First-principles data

At the DFT (r2SCAN) level, an As vacancy near the pseudomorphic In0.5Ga0.5As/InP(001) interface (in the In0.5Ga0.5As, 9.6 Å away from interface 2, site bonded to 2 gallium and 2 indium atoms) (remark: one site in one model; the defect moves or rebonds away from this site; not converged with the cell's size; the same calculation in HSE06 missed its lab check) shows a U_eff (q = -2) of -0.12 eV.
At the HISS level, In on P's site near the interface of Al2O3 on In-terminated InP(001) (7.8 Å into the InP from interface 2, the lower cation-terminated (001) face of InP against Al2O3, at a site bonded to 4 In) (remark: one site in one model; the same calculation in HSE06 missed its lab check) shows a U_eff (q = +1) of 0.32 eV, a U_eff (q = 0) of 0.38 eV and a U_eff (q = -1) of 0.44 eV.
According to DFT (r2SCAN), a near-interface Ga vacancy, HfO2 on (110) GaAs (GaAs side of interface 2, 3.3 Å in, lower GaAs (110) face against HfO2, 4 As first neighbours) (remark: one site in one model; the defect moves or rebonds away from this site; a broken-symmetry spin state; the same calculation in HSE06 missed its lab check) has a U_eff (q = 0) of -0.61 eV.
At the DFT (r2SCAN) level, Zn_Si point defect close to the interface of amorphous SiO2 on amorphous InGaZnO4 (0.8 Å from interface 2 in a-SiO2, coordinated by 4 O) (remark: one site in one model; includes a wider rearrangement of the stack; involves a charge at which the stack's own anions bond to each other; not converged with the cell's size; the same calculation in HSE06 missed its lab check) shows a U_eff (q = -1) of 0.29 eV.
At the TASK level, a carbon vacancy close to the interface between a SiO2 overlayer and 4H-SiC(11-20) (interface 1, 2.3 Å deep in SiC (4H polytype), site with Si coordination number 4) (remark: one site in one model; the carrier is trapped on other atoms nearby; involves a charge that breaks a bond of the interface's own; the same calculation in HSE06 missed its lab check) shows a U_eff (q = +1) of 1.30 eV, a U_eff (q = 0) of 1.18 eV and a U_eff (q = -1) of 0.77 eV.
According to HISS, interstitial carbon near the Si(001)/SiO2 interface (model 2) (depth 1.3 Å in Si (interface 1), bonded to 3 Si in charge state +1 and to 3 Si in charge state -2) (remark: one site in one model; its rebonding leaves an atom further out short of a bond; the same calculation in HSE06 missed its lab check) has a U_eff (q = -1) of 0.00 eV.
At the DFT (r2SCAN) level, Al substituting for Si near the SiO2/Al0.25Ga0.75N interfaces on both polar faces (amorphous SiO2 on Al0.25Ga0.75N(0001) (metal polarity), interface 1, 2.4 Å into the SiO2, O coordination 4) (remark: one site in one model; involves a charge at which the stack's own anions bond to each other; the same calculation in HSE06 missed its lab check) shows a U_eff (q = 0) of 0.33 eV.
According to DFT (r2SCAN), an H interstitial near where SiO2 meets the (1-100) face of GaN (depth of 0.1 Å in amorphous SiO2 from interface 1, 1 N neighbor(s) in charge state +1, 1 N neighbor(s) in charge state -1) (remark: one site in one model; the H stays a proton, with its electrons on the stack's own atoms; its depth differs with its charge; the same calculation in HSE06 missed its lab check) has a U_eff (q = 0) of 0.09 eV.
At the hybrid DFT (HSE06) level, interstitial H near the Si(001)/HfSiO4 interface (0.1 Å into the Si from interface 1, the upper (001) face of Si against HfSiO4, bonded to 1 O at charge +1, bonded to 1 Si at charge -1) (remark: one site in one model; includes a wider rearrangement of the stack; its rebonding leaves an atom further out short of a bond; not converged with the cell's size; its depth differs with its charge; this method missed its lab check) shows a U_eff (q = 0) of -1.78 eV.
According to hybrid DFT (HSE06), interstitial oxygen in amorphous In2O3 (at a site where it rests at charge 0 as a peroxide ion, with O bonded to In at 2.20 Å, In at 2.49 Å, In at 2.58 Å, In at 2.65 Å, and O bonded to In at 2.21 Å, In at 2.27 Å, In at 2.31 Å) (remark: a learned potential made the glass; not checked against measurements, and a related check on crystals missed; a single hole may be bound too weakly; one site in one model; a lower form of another sort isn't counted) has a correlation energy U including structural relaxation of -1.25 eV.
According to HISS, S on O's site near the interface of amorphous Al2O3 on monolayer MoS2 (3.6 Å into the amorphous Al2O3 from interface 1, at a site bonded to 3 Al) (remark: one site in one model; includes a wider rearrangement of the stack; not converged with the cell's size; the same calculation in HSE06 missed its lab check) has a U_eff (q = +1) of -0.68 eV.
At the hybrid DFT (HSE06) level, W on Hf's site near the interface of monoclinic HfO2(001) on amorphous SiO2 (1.1 Å into monoclinic HfO2 from interface 2, site bonded to 7 O) (remark: one site in one model; includes a wider rearrangement of the stack; this method missed its lab check) shows a U_eff (q = -1) of 0.28 eV and a U_eff (q = -2) of 0.34 eV.
According to HISS, hydrogen interstitial close to the amorphous Y2O3/amorphous SiO2 interface (depth of 3.8 Å in amorphous Y2O3 from interface 1, 1 O neighbor(s) in charge state +2, 3 Y neighbor(s) in charge state -1) (remark: one site in one model; includes a wider rearrangement of the stack; the H stays a proton, with its electrons on the stack's own atoms; not converged with the cell's size; a charge may be bound only by the small cell; its depth differs with its charge; the same calculation in HSE06 missed its lab check) has a U_eff (q = +1) of 3.65 eV.
At the hybrid DFT (HSE06) level, interstitial H near the interface of SiO2 on relaxed Si0.75Ge0.25(001) (depth of 5.8 Å in amorphous SiO2 from interface 2, 1 O neighbor(s) in charge state +1, 1 Si neighbor(s) in charge state -1) (remark: one site in one model; its depth differs with its charge; this method missed its lab check) shows a U_eff (q = 0) of -1.33 eV.
At the DD-PBE0 level, O interstitial defect in a low-density amorphous InGaZnO4 network (4.75 g cm⁻³) (site where it relaxes to a peroxide ion in the 0 charge state, with one O coordinated to In at 2.17 and 2.25 Å and the other to Zn at 2.09 Å and In at 2.16 Å) (remark: a learned potential made the glass; not checked against measurements, and a related check on crystals missed; a single hole may be bound too weakly; one site in one model; includes a lasting rearrangement of the glass) shows a correlation energy U including structural relaxation of -1.34 eV.
According to DFT (r2SCAN), interstitial H near the interface of amorphous Al2O3 on amorphous SiO2 (3.0 Å into the amorphous Al2O3 from interface 1, bonded to 1 O at charge +1, bonded to 2 Al at charge -1) (remark: one site in one model; includes a wider rearrangement of the stack; the H stays a proton, with its electrons on the stack's own atoms; its depth differs with its charge; the same calculation in HSE06 missed its lab check) has a U_eff (q = 0) of -2.20 eV.
At the DFT (r2SCAN) level, an N vacancy near the pseudomorphic Al0.5Ga0.5N/GaN(0001) interface (4.2 Å into the GaN from interface 1 (Ga-face (0001) GaN against Al0.5Ga0.5N), site bonded to 4 Ga) (remark: one site in one model; the same calculation in HSE06 missed its lab check) shows a U_eff (q = +2) of -0.04 eV, a U_eff (q = +1) of 2.55 eV and a U_eff (q = 0) of 0.15 eV.
At the HISS level, an As-vacancy defect close to the HfO2-on-InAs(001) interface (InAs termination: In) (1.9 Å into the InAs from interface 1, the upper cation-terminated (001) face of InAs against HfO2, site bonded to 4 In) (remark: one site in one model; not converged with the cell's size; the same calculation in HSE06 missed its lab check) shows a U_eff (q = +2) of -0.26 eV and a U_eff (q = +1) of 0.75 eV.
At the HISS level, an O vacancy near the interface of ZrO2 on SiO2 on Si(001) (0.8 Å into the a-SiO2 layer from interface 3, its second interface with ZrO2, bonded to 1 Si and 2 Zr) (remark: one site in one model; a nearby site is lower; a lower state of another sort isn't counted; the same calculation in HSE06 missed its lab check) shows a U_eff (q = 0) of 0.93 eV.
At the DFT (r2SCAN) level, V_O near the a-SiO2/β-Ga2O3(010) interface (3.1 Å from interface 1 in a-SiO2, coordinated by 2 Si) (remark: one site in one model; a nearby site is lower; a lower state of another sort isn't counted; the same calculation in HSE06 missed its lab check) shows a U_eff (q = +1) of -1.66 eV.
According to hybrid DFT (HSE06), an N vacancy near the interface of Si3N4 on Si(111) (0.8 Å into the amorphous Si3N4 from interface 1, at a site bonded to 3 Si) (remark: one site in one model; this method missed its lab check) has a U_eff (q = 0) of -0.38 eV.
At the HISS level, interstitial H near the interface of amorphous SiO2 on monolayer MoS2 (0.4 Å into the monolayer MoS2 from interface 2, bonded to 1 O at charge +1, bonded to 1 S at charge -1) (remark: one site in one model; includes a wider rearrangement of the stack; the same calculation in HSE06 missed its lab check) shows a U_eff (q = 0) of 0.03 eV.
According to HISS, carbon interstitial close to the amorphous HfO2/amorphous InGaZn4O7 interface (a-HfO2, 0.4 Å from interface 2, bonding 3 O (charge +4) / 2 O + 1 Zn (charge +2)) (remark: one site in one model; not converged with the cell's size; its depth differs with its charge; the same calculation in HSE06 missed its lab check) has a U_eff (q = +3) of -2.05 eV.
At the DFT (r2SCAN) level, Si_i near the SiO2/Si3N4 interface (a-Si3N4, 2.3 Å from interface 1, bonding 2 N (charge +2) / 1 N + 3 Si (charge -2)) (remark: one site in one model; includes a wider rearrangement of the stack; its rebonding leaves an atom further out short of a bond; the same calculation in HSE06 missed its lab check) shows a U_eff (q = 0) of 0.26 eV.
At the hybrid DFT (HSE06) level, nitrogen vacancy (V_N) in the vicinity of the Si3N4/GaN(1-100) interface (1.6 Å into the GaN from interface 2, site bonded to 4 Ga) (remark: one site in one model; not converged with the cell's size; this method missed its lab check) shows a U_eff (q = +2) of -0.15 eV.
At the DFT (r2SCAN) level, interstitial H near the Ge(001)/Al2O3 interface (0.2 Å into the Ge from interface 1, the upper (001) face of Ge against Al2O3, bonded to 1 O at charge +1, bonded to 1 Ge at charge -1) (remark: one site in one model; not converged with the cell's size; its depth differs with its charge; the same calculation in HSE06 missed its lab check) shows a U_eff (q = 0) of -1.57 eV.
At the TASK level, oxygen interstitial close to the amorphous HfO2/amorphous InGaZnO4 interface (interface 1, 0.0 Å deep in a-HfO2, charge +2 bonded to 2 O, charge -2 bonded to 1 Ga + 1 Hf + 1 Zn) (remark: one site in one model; includes a wider rearrangement of the stack; the defect moves or rebonds away from this site; its depth differs with its charge; the same calculation in HSE06 missed its lab check) shows a U_eff (q = +1) of 0.94 eV.
At the HISS level, N_O point defect close to the interface of amorphous Al2O3 on amorphous InGaZnO4 (2.6 Å from interface 2 in a-Al2O3, coordinated by 2 Al) (remark: one site in one model; not converged with the cell's size; its depth differs with its charge; the same calculation in HSE06 missed its lab check) shows a U_eff (q = +2) of 0.86 eV and a U_eff (q = +1) of 0.47 eV.
At the HISS level, an O vacancy near the interface of orthorhombic Hf0.5Zr0.5O2(100) on amorphous Al2O3 (1.0 Å into the amorphous Al2O3 from interface 2, at a site bonded to 2 Al + 1 Zr) (remark: one site in one model; a lower structure may be missing; the same calculation in HSE06 missed its lab check) shows a U_eff (q = +1) of 0.48 eV.
At the hybrid DFT (HSE06) level, oxygen interstitial close to the amorphous Al2O3/amorphous InGa3Zn2O8 interface (d = 2.4 Å from interface 1 into a-Al2O3, first shell: 3 Al / 1 O (charge 0), 4 Al (charge -2)) (remark: one site in one model; this method missed its lab check) shows a U_eff (q = -1) of -0.57 eV.
At the TASK level, a Si vacancy near the interface of HfO2/SiO2 on Si0.75Ge0.25(001) pseudomorphically strained to Si (Si0.75Ge0.25 side of interface 4, 1.6 Å in, lower Si0.75Ge0.25 (001) face against SiO2, 4 Si first neighbours) (remark: one site in one model; includes a wider rearrangement of the stack; not converged with the cell's size; the same calculation in HSE06 missed its lab check) shows a U_eff (q = -1) of 0.55 eV.
At the HISS level, the N dopant at the O site of amorphous In-Zn-O with cation ratio In:Zn = 1:5 (at an O site with original Zn–O bonds of 2.08 and 2.08 Å and In–O bonds of 2.20 and 2.31 Å) (remark: a learned potential made the glass; not checked against measurements, and a related check on crystals missed; a single hole may be bound too weakly; one site in one model; includes a lasting rearrangement of the glass) shows a correlation energy U including structural relaxation of -0.39 eV.